DFT results

formula	space group	case	method	remark	principal ²⁹Si hyperfine value (smallest in size) [MHz]	principal ²⁹Si hyperfine value (middle in size) [MHz]	principal ²⁹Si hyperfine value (largest in size) [MHz]
4H-carborundum	P6_3mc, no. 186	Cu-on-Si substitution, 4H polytype, charge -2, spin 1/2, on the hexagonal site of Si, about Cs symmetry, nucleus: Si with 4 C at 1.85 to 1.91 Å, 3.05 Å from the atom with the most spin, mean of 2 alike	HSE06 hybrid DFT	rough, as it's sensitive to the k-mesh; the isotropic part lacks core polarization	8.58	11.5	12.1
diamond cubic elemental silicon	-	defect pair of substitutional Au and interstitial H, charge +1, spin 1/2, about C1 symmetry, nucleus: Si with 4 Si at 2.34 to 2.36 Å, 6.05 Å from the atom with the most spin	HSE06 hybrid DFT	the isotropic part lacks core polarization	-10.5	-11.3	-25.4
sinoite (disilicon dinitride oxide)	-	defect pair of a F-on-O substitution and a missing Si atom, charge -1, spin 1, about C1 symmetry, nucleus: Si with 1 O at 1.62 Å and 3 N at 1.69 to 1.74 Å, 3.41 Å from the atom with the most spin	HSE06 hybrid DFT	the isotropic part lacks core polarization	15.3	17.8	18.4
low quartz (silicon dioxide)	-	As-on-Si substitution, charge 0, spin 1/2, about C2 symmetry, nucleus: Si with 4 O at 1.60 to 1.62 Å, 4.55 Å from the atom with the most spin, mean of 2 alike	HSE06 hybrid DFT	this charge is never the stable one; the isotropic part lacks core polarization	0.31	0.89	0.93
β-Si3N4	P63/m	Ge on Si's site next to interstitial O, charge -1, spin 1/2, about C1 symmetry, nucleus: Si with 4 N at 1.72 to 1.75 Å, 2.98 Å from the atom with the most spin	HSE06 hybrid DFT	this charge is never the stable one; the isotropic part lacks core polarization	0.14	1.89	1.92